Computed values

Compound, Symmetry, Theory, Remark, ΔH_f [eV per atom], experimental value
V-Cr compound V8Cr, I4/mmm, HSE, doubtful: it includes the strain energy of another functional's geometry, 0.09, -
Fe-Pd compound Fe3Pd, Immm, mBEEF, doubtful: it includes the strain energy of another functional's geometry, -0.08, -
Mn-Fe-Ni compound Mn3Fe2Ni2, R3m, GGA-PBEsol, -, 0.04, -
Y4Ag3Hg, P4/mmm, GGA-PBEsol, -, -0.41, -
Li2SiWO6, R3, GGA-PBEsol, -, -2.37, -
Co3GeO4, I-42m, HSE, doubtful: it includes the strain energy of another functional's geometry, -1.20, -
TaSi2, Pnma, r²SCAN, -, -0.36, "TaSi2 (P6222): formation enthalpy = -119.2 kJ/mol, or -0.4118 eV/atom (298 K)"
ZrSn2SSe5, P3m1, rVV10, -, -0.70, -
C7H4Br2Se, P21/m, rVV10, -, 0.08, -
C4H4BI3N2, P-1, optPBE-vdW, doubtful: it includes the strain energy of another functional's geometry, -0.17, -
scandium manganese copper silicide Sc2MnCuSi4, Amm2, MS-B86bl, doubtful: it includes the strain energy of another functional's geometry, -0.41, -
Y-Re-Ni compound YReNi4, F-43m, rMS-RPBEl, -, 0.05, -
sodium lanthanum hafnium oxide NaLaHf2O6, P4/mmm, GGA-PBEsol, -, -3.36, -
silver orthovanadate, I-42m, HSE, -, -1.15, -
WCu12, Im-3, r²SCAN, -, 0.30, -
Ti-W-Cu-Co compound TiW2CuCo8, P3m1, MACE-MPA-0 (machine-learned potential), -, -0.02, -